{"formula": "the gas-phase reaction Ti(N(CH3)2)3Cp → Ti(N(CH3)2)3 + Cp", "xc": "ωB97M(2)//PBE0-D3(BJ)", "remark": "not checked against measurements", "enthalpy change for the reaction at 298 K [kJ/mol]": 364.1}